crystal  system  method  remark  result
substitutional Cl on an Si site at the coincidence interface between tetragonal MoSi₂(110) and Ru(0001)  one solute atom per 1.24 nm², matched at 7:19 surface cells, rotated by 4.2°, Ru strained by 1.6% and 1.3%  GGA-PBEsol  the same calculation in r2SCAN missed its lab check; an idealized interface, with no sites tried inside the Ru; the conductor would break within itself first  effect of solute on work of separation, per solute atom, Rice-Wang (positive = cohesion-enhancing, negative = embrittling), Ru-side fracture surface carrying the solute -3.05 eV
Ga at the Σ3 (112)[1-10] symmetric tilt grain boundary in fcc Cu  one solute atom per 0.63 nm²  GGA-PBEsol  only its sign in r2SCAN was checked against measurements  Rice-Wang strengthening energy per solute atom (positive = strengthening, negative = embrittling), solute in its most stable site on either fracture surface -0.40 eV
Mo substituting for Al at the Σ5 (310)[001] symmetric tilt grain boundary in L1_2-Al₃Sc  one solute atom per 1.06 nm²  RPBE  not checked against measurements  Rice-Wang change in cleavage work per impurity atom (negative when embrittling), impurity left in place on cleavage 1.01 eV
Br solute atom at the [11̄0]-axis Σ3 symmetric tilt CSL boundary on the (112) plane of bcc Mo  one solute atom per 0.73 nm²  r²SCAN  only its sign was checked against measurements  Rice-Wang change in cleavage work per impurity atom (negative when embrittling), impurity left in place on cleavage -5.05 eV; Δ(2γ_int), solute left at its as-cleaved site -1.11 J/m^2
Cr at the symmetric [12̄10] tilt grain boundary with (202̄1) boundary plane in hcp Ru  one solute atom per 0.72 nm²  GGA-PBEsol  only its sign in r2SCAN was checked against measurements  Rice-Wang strengthening energy per solute atom (positive = strengthening, negative = embrittling), solute in its most stable site on either fracture surface 0.01 eV
Ni at the Σ3 (111)[1-10] symmetric tilt grain boundary in fcc Al  one solute atom per 0.83 nm²  GGA-PBEsol  only its sign in r2SCAN was checked against measurements; may depend on the cell's size  Rice-Wang change in cleavage work per impurity atom (negative when embrittling), impurity left in place on cleavage 0.26 eV
Cu substituting for Mo at the coincidence interface of tetragonal MoSi2(110) with Ti(0001)  one solute atom per 0.71 nm², matched at 4:9 surface cells, rotated by 0.1°, Ti strained by 2.8% and 2.5%  RPBE  the same calculation in r2SCAN missed its lab check; an idealized interface, with no sites tried inside the Ti; the conductor would break within itself first  effect of solute on work of separation, per solute atom, Rice-Wang (positive = cohesion-enhancing, negative = embrittling), Ti-side fracture surface carrying the solute 0.76 eV
Cu substituting for Mo at the coincidence interface of tetragonal MoSi2(110) with N-terminated wurtzite AlN(000-1)  one solute atom per 0.71 nm², matched at 4:9 surface cells, rotated by 0.1°, AlN strained by -2.8% and -3.1%  RPBE  the same calculation in r2SCAN missed its lab check; an idealized interface, with no sites tried inside the AlN; may depend strongly on the coverage; the conductor would break within itself first; the fracture surfaces are metastable; includes a transfer of charge that parted faces wouldn't have  change in Griffith work of interfacial separation per solute atom (Rice-Wang, negative if embrittling), solute on the AlN fracture surface -1.87 eV